single gas-phase pair of neutral Ar and Sc atoms, lowest electronic state found, relative to the separated-atom limit by scalar-relativistic CCSD(T) (remark: not checked against measurements) → E_int at R = 0.5 Å 851.2 eV, E_int at R = 0.6 Å 517.7 eV, E_int at R = 0.7 Å 331.2 eV, E_int at R = 0.8 Å 207.9 eV, E_int at R = 0.9 Å 131.8 eV, E_int at R = 1 Å 88.72 eV
an isolated pair of neutral Sr and Nb atoms, lowest electronic state found, relative to the separate atoms by scalar-relativistic CCSD(T) (remark: not checked against measurements) → E_int at R = 0.9 Å 314.4 eV, E_int at R = 1 Å 203.8 eV, E_int at R = 1.1 Å 133.4 eV, E_int at R = 1.2 Å 87.69 eV, E_int at R = 1.3 Å 58.05 eV, E_int at R = 1.4 Å 38.58 eV
single gas-phase pair of neutral Mg and Pd atoms, lowest electronic state found, relative to the separated-atom limit by scalar-relativistic CCSD(T) (remark: not checked against measurements) → E_int at R = 1.2 Å 36.87 eV, E_int at R = 1.3 Å 22.76 eV, E_int at R = 1.4 Å 13.92 eV, E_int at R = 1.5 Å 8.301 eV, E_int at R = 1.6 Å 4.674 eV, E_int at R = 1.8 Å 0.785 eV
single gas-phase pair of neutral Mg and Os atoms, lowest electronic state found, relative to the separated-atom limit by scalar-relativistic r²SCAN (remark: not checked against measurements) → E_int at R = 0.25 Å 8631.5 eV, E_int at R = 0.3 Å 5492.8 eV, E_int at R = 0.35 Å 3675.7 eV, E_int at R = 0.4 Å 2560.8 eV, E_int at R = 0.45 Å 1831.1 eV, E_int at R = 0.5 Å 1327.5 eV
single gas-phase pair of neutral Zn and Ta atoms, lowest electronic state found, relative to the separated-atom limit by scalar-relativistic Hartree-Fock (remark: not checked against measurements) → E_int at R = 0.35 Å 7716.3 eV, E_int at R = 0.4 Å 5195.1 eV, E_int at R = 0.45 Å 3628.3 eV, E_int at R = 0.5 Å 2603.1 eV, E_int at R = 0.6 Å 1392.5 eV, E_int at R = 0.7 Å 755.6 eV
single gas-phase pair of neutral Al and Mn atoms, lowest electronic state found, relative to the separated-atom limit by scalar-relativistic ωB97M-V (remark: not checked against measurements) → E_int at R = 1.6 Å 5.238 eV, E_int at R = 1.8 Å 2.435 eV, E_int at R = 2 Å 1.126 eV, E_int at R = 2.2 Å 0.157 eV
single gas-phase pair of neutral Y and Os atoms, lowest electronic state found, relative to the separated-atom limit by scalar-relativistic ωB97M-V (remark: not checked against measurements; lacks spin-orbit coupling, which matters here) → E_int at R = 1.8 Å 0.002 eV, E_int at R = 2 Å -2.284 eV
single gas-phase pair of neutral He and Se atoms, lowest electronic state found, relative to the separated-atom limit by scalar-relativistic r²SCAN (remark: not checked against measurements) → E_int at R = 2.2 Å 0.382 eV, E_int at R = 2.4 Å 0.196 eV, E_int at R = 2.6 Å 0.099 eV, E_int at R = 2.8 Å 0.049 eV
an isolated pair of neutral V and Os atoms, lowest electronic state found, relative to the separate atoms by scalar-relativistic Hartree-Fock (remark: not checked against measurements) → E_int at R = 0.7 Å 681.7 eV, E_int at R = 0.8 Å 385.2 eV, E_int at R = 0.9 Å 223.5 eV
single gas-phase pair of neutral Fe and Bi atoms, lowest electronic state found, relative to the separated-atom limit by scalar-relativistic CCSD(T) (remark: not checked against measurements; lacks spin-orbit coupling, which matters here) → E_int at R = 1.8 Å 5.598 eV, E_int at R = 2 Å 1.469 eV, E_int at R = 2.2 Å -0.255 eV, E_int at R = 2.4 Å -0.742 eV
single gas-phase pair of neutral Rh and I atoms, lowest electronic state found, relative to the separated-atom limit by scalar-relativistic PBE0 (remark: not checked against measurements) → E_int at R = 1.4 Å 44.84 eV, E_int at R = 1.5 Å 27.78 eV, E_int at R = 1.6 Å 16.73 eV, E_int at R = 1.8 Å 4.860 eV, E_int at R = 2 Å -0.095 eV, E_int at R = 2.2 Å -2.050 eV
single gas-phase pair of neutral Ca and Cs atoms, lowest electronic state found, relative to the separated-atom limit by scalar-relativistic MP2 (remark: not checked against measurements) → E_int at R = 2.8 Å 1.946 eV, E_int at R = 3 Å 1.359 eV, E_int at R = 3.25 Å 0.824 eV, E_int at R = 3.5 Å 0.465 eV, E_int at R = 3.75 Å 0.240 eV, E_int at R = 4 Å 0.113 eV
single gas-phase pair of neutral Sc and Ta atoms, lowest electronic state found, relative to the separated-atom limit by scalar-relativistic LDA (remark: not checked against measurements) → E_int at R = 0.3 Å 8652.9 eV, E_int at R = 0.35 Å 5764.4 eV, E_int at R = 0.4 Å 3941.2 eV, E_int at R = 0.45 Å 2745.5 eV, E_int at R = 0.5 Å 1960.1 eV, E_int at R = 0.6 Å 1069.5 eV
single gas-phase pair of neutral Ar and Ge atoms, lowest electronic state found, relative to the separated-atom limit by scalar-relativistic Hartree-Fock (remark: not checked against measurements) → E_int at R = 1.8 Å 5.108 eV, E_int at R = 2 Å 2.618 eV, E_int at R = 2.2 Å 1.383 eV, E_int at R = 2.4 Å 0.742 eV, E_int at R = 2.6 Å 0.398 eV, E_int at R = 2.8 Å 0.212 eV
single gas-phase pair of neutral Kr and Bi atoms, lowest electronic state found, relative to the separated-atom limit by scalar-relativistic CCSD(T) (remark: not checked against measurements; lacks spin-orbit coupling, which matters here) → E_int at R = 1.1 Å 186.6 eV, E_int at R = 1.2 Å 126.7 eV, E_int at R = 1.3 Å 87.61 eV, E_int at R = 1.4 Å 61.28 eV, E_int at R = 1.5 Å 43.14 eV, E_int at R = 1.6 Å 30.51 eV
single gas-phase pair of neutral Cd and Os atoms, lowest electronic state found, relative to the separated-atom limit by scalar-relativistic r²SCAN (remark: not checked against measurements) → E_int at R = 0.4 Å 8098.1 eV, E_int at R = 0.45 Å 5601.0 eV, E_int at R = 0.5 Å 3988.2 eV, E_int at R = 0.6 Å 2176.2 eV, E_int at R = 0.7 Å 1247.4 eV, E_int at R = 0.8 Å 729.4 eV
single gas-phase pair of neutral Na and Ar atoms, lowest electronic state found, relative to the separated-atom limit by scalar-relativistic Hartree-Fock (remark: not checked against measurements) → E_int at R = 1.5 Å 10.96 eV, E_int at R = 1.6 Å 7.566 eV, E_int at R = 1.8 Å 3.616 eV, E_int at R = 2 Å 1.785 eV, E_int at R = 2.2 Å 0.942 eV, E_int at R = 2.4 Å 0.549 eV
an isolated pair of neutral B and Sn atoms, lowest electronic state found, relative to the separate atoms by scalar-relativistic r²SCAN (remark: not checked against measurements) → E_int at R = 1.5 Å 3.713 eV, E_int at R = 1.6 Å 1.339 eV, E_int at R = 1.8 Å -1.491 eV, E_int at R = 2 Å -2.727 eV
single gas-phase pair of neutral F and Bi atoms, lowest electronic state found, relative to the separated-atom limit by scalar-relativistic CCSD(T) (remark: not checked against measurements) → E_int at R = 0.35 Å 3168.9 eV, E_int at R = 0.4 Å 2229.2 eV, E_int at R = 0.45 Å 1609.0 eV, E_int at R = 0.5 Å 1180.0 eV, E_int at R = 0.6 Å 659.1 eV, E_int at R = 0.7 Å 386.4 eV
single gas-phase pair of neutral V and As atoms, lowest electronic state found, relative to the separated-atom limit by scalar-relativistic CCSD(T) (remark: not checked against measurements) → E_int at R = 0.25 Å 8149.1 eV, E_int at R = 0.3 Å 5299.6 eV, E_int at R = 0.35 Å 3651.9 eV, E_int at R = 0.4 Å 2563.1 eV, E_int at R = 0.45 Å 1777.6 eV, E_int at R = 0.5 Å 1265.5 eV
single gas-phase pair of neutral Ti and Re atoms, lowest electronic state found, relative to the separated-atom limit by scalar-relativistic MP2 (remark: not checked against measurements; lacks spin-orbit coupling, which matters here; less sure, as one determinant describes the pair poorly; far from CCSD(T), as second order isn't enough) → E_int at R = 1.8 Å -5.261 eV, E_int at R = 2 Å -4.281 eV
single gas-phase pair of neutral Cd and La atoms, lowest electronic state found, relative to the separated-atom limit by scalar-relativistic CCSD(T) (remark: not checked against measurements) → E_int at R = 1 Å 290.6 eV, E_int at R = 1.1 Å 185.9 eV, E_int at R = 1.2 Å 122.1 eV, E_int at R = 1.3 Å 82.26 eV, E_int at R = 1.4 Å 56.58 eV, E_int at R = 1.5 Å 39.49 eV
an isolated pair of neutral Kr and Ba atoms, lowest electronic state found, relative to the separate atoms by scalar-relativistic ωB97M-V (remark: not checked against measurements) → E_int at R = 3.75 Å 0.079 eV, E_int at R = 4 Å 0.038 eV
single gas-phase pair of neutral Zr and La atoms, lowest electronic state found, relative to the separated-atom limit by scalar-relativistic PBE0 (remark: not checked against measurements) → E_int at R = 0.8 Å 627.8 eV, E_int at R = 0.9 Å 400.0 eV, E_int at R = 1 Å 263.0 eV, E_int at R = 1.1 Å 174.4 eV, E_int at R = 1.2 Å 115.6 eV, E_int at R = 1.3 Å 76.55 eV